First-principles data

With HISS, we obtain for a slab cut parallel to the (101̄0) plane of Ga₂Cu₃Pd₄ (~7 Å thick, indexed on the ordered crystal's axes, outermost Cu replaced by Mn) a calculated band-gap energy of 0.00 eV.